DFT results

Compound & Symmetry & System & Method & Remark & Result \\
\hline
monoclinic ZrO2 & P21/c & Li on Zr's site, in its lowest form at each charge & HSE & not checked against measurements & relaxation volume (charge -3, Fermi level at the valence band top) 4.1 Å³; relaxation volume (charge -3, Fermi level at the conduction band bottom) 5.8 Å³; slope of the formation energy with tensile biaxial strain in the (001) plane (charge -3, Fermi level at the valence band top) -187 meV/%; slope of the formation energy with tensile strain under uniaxial stress along [100] (charge -3, Fermi level at the valence band top) -130 meV/% \\
amorphous InGaZnO4 generated with a cooling rate of 3 K/ps & - & O atom (bonded to 1 In, 1 Ga and 1 Zn at 1.85 to 2.07 Å), melt-quench model no. 3, without defects & LAK on r2SCAN geometries & such values missed their lab check; a learned potential made the glass & quadrupole coupling C_Q of ¹⁷O 4.84 MHz \\
an extra In atom in silicon-rich hydrogenated amorphous silicon nitride (SiN:H) with 13% H & - & Fermi level at mid-gap & HSE06 on r2SCAN geometries & not checked against measurements; the glass is a bond-switching model & most stable charge state 1 e \\
the gas-phase dissociation GeOI⁻ → GeO + I⁻ & - & - & ωB97M-V//ωB97X-D3(BJ) & not checked against measurements & dissociation energy at 0 K 0.87 eV \\
Al(C2H5)2Br(ads) → Al(C2H5)Br(ads) + C2H5(ads) on mixed-terminated (Al/Sc) Al3Sc(111) & - & - & harmonic transition-state theory on optB88-vdW//rev-vdW-DF2 & the same calculation in rev-vdW-DF2 missed its lab check on barriers & log10 of the forward rate constant in s⁻¹ (200 °C) 6.0; log10 of the forward rate constant in s⁻¹ (300 °C) 7.1; log10 of the forward rate constant in s⁻¹ (400 °C) 7.8; log10 of the backward rate constant in s⁻¹ (300 °C, per site at unit coverages) 7.6; log10 of the reaction probability per collision from the gas (300 °C) 0.0 \\
gas-phase reaction Al(acac)(CH3)2 → Al(CH3)2 + acac & - & acac: acetylacetonate & a collision-limit estimate on r2SCAN-D4//PBE0-D3(BJ) with Lindemann falloff & not checked against measurements & log10 of an upper bound on the rate constant in s⁻¹ (300 °C, in 100 Pa of N2) -30.3 \\
β-Si3N4(0001) (OH: 6.0 nm⁻², NH: 6.0 nm⁻²) & - & etch step (*N)2(*NH)Si(OH) + HF(g) → (*N)2(*NH)SiF + H2O(g) (HF replacing OH, with a neighbouring group of the surface as the proton's relay), computational cell spanning 1.50 nm² in the surface plane & HSE06-D3(BJ)//r2SCAN+rVV10 & r2SCAN+rVV10 missed its lab check on barriers; a higher saddle may lie on the way; the saddle covers only a later part of the step; the saddle covers only part of the step; the surface is metastable, as it has a lower form & reverse barrier (from the adsorbed products) 2.13 eV \\
wurtzite beryllia & P6_3mc & N at the O position, charge state -1, free-carrier scattering neglected, directionally averaged & PBEsol (partly with r2SCAN force constants) + T-matrix and Boltzmann transport & the same calculation in r2SCAN missed its lab check on dopants that give free carriers; the defect's scattering is probably a little low; the change in the bonds probably reaches beyond the atoms calculated & lattice thermal conductivity at 300 K (1e17 defects/cm³) 371 W/(m K); lattice thermal conductivity at 300 K (1e18 defects/cm³) 370 W/(m K); lattice thermal conductivity at 300 K (1e19 defects/cm³) 364 W/(m K); lattice thermal conductivity at 300 K (1e20 defects/cm³) 320 W/(m K); lattice thermal conductivity at 300 K (1e21 defects/cm³) 191 W/(m K) \\
dangling bond on an N atom bonded to three Ga, near Si3N4/polar-Al0.25Ga0.75N interfaces & - & 0.9 Å into the Al0.25Ga0.75N from interface 2, the N face, (000-1), of Al0.25Ga0.75N against Si3N4, total charge 0, reaction: N-H + H′2 → N-H′ + HH′ & r²SCAN & one path at one site in one model; an end point may not be fully relaxed; more than one step, with one saddle converged; the path dips below its end; not checked against measurements & reverse barrier 0.86 eV \\
amorphous InGaZnO_x (In/Ga/Zn molar ratio 2/1/3) & - & O atom (bonded to 3 In and 1 Zn; 3.22 Å from the defect) at an O vacancy (charge 0; the missing O was bonded to 1 In and 2 Zn; nearest metals In at 1.2 Å, Zn at 2.3 Å, Zn at 2.4 Å, In at 3.0 Å and Zn at 3.1 Å) & HSE06 on r2SCAN geometries & such values missed their lab check; a learned potential made the glass; includes a lasting rearrangement of the glass & quadrupole coupling C_Q of ¹⁷O 2.90 MHz \\
a regular Si-Si bond with added H near the interface of SiO2 on Si(001) (model 3) & - & 1.6 Å into the Si from interface 1 & HSE & one site in one model; the defect moves or rebonds away from this site; not checked against measurements & binding energy (positive if bound) relative to a free H atom (charge +1 before and after) 3.10 eV; binding energy (positive if bound) relative to a free H atom (Fermi level at the VBM of Si) 2.10 eV \\
bare C54-TiSi2(001) & - & N atom (bonded to 2 H, and to Si and Ti of the surface) of intact adsorbed NH2, coverage 0.64 per nm² & PBEsol ΔSCF on r2SCAN+rVV10 geometries & its lab check passed, but had no case like this; the thin slab distorts; the surface is metastable, as it has a lower form & core-level N 1s binding energy (from the Fermi level, calibrated to one measured line) 398.91 eV \\
CoSi2 & Fm-3m & interstitial Fe & GGA-PBEsol & not checked against measurements & formation energy relative to that of Fe's most stable site (extreme Co-rich limit, where a native defect costs no energy) 0.00 eV; formation energy relative to that of Fe's most stable site (extreme Si-rich limit, where a native defect costs no energy) 0.21 eV; formation energy relative to that of Fe's most stable site (chemical potentials midway between their two extremes) 0.00 eV \\
polar orthorhombic (space group No. 29) ZrO2 with Ge on 6.25% of cation sites, the dopants arranged to fill adjacent cation planes normal to c in turn & - & relaxed lattice, Zr30Ge2O64 simulation cell & r2SCAN+rVV10 & - & volume per cation site 33.88 Å³; mean polar displacement of the anions from their fluorite sites 0.227 Å \\
cubic Cu2O (dicopper oxide) & Pn-3m & Pt at the Cu position, Δμ_i = 0 for all elements, relative to the elemental phases & r2SCAN with HSE06 band edges & not checked against measurements & formation energy with Fermi level in mid gap 0.84 eV; most stable charge with Fermi level in mid gap 0.00 e \\
free pair of neutral oxygen and nickel atoms & - & lowest state identified, atoms colliding head-on, vs. initial relative kinetic energy & scalar-relativistic Hartree-Fock & not checked against measurements & distance of closest approach (at 3 eV) 1.393 Å; distance of closest approach (at 10 eV) 1.190 Å; distance of closest approach (at 30 eV) 0.982 Å; distance of closest approach (at 100 eV) 0.742 Å; distance of closest approach (at 300 eV) 0.553 Å; distance of closest approach (at 1000 eV) 0.3831 Å \\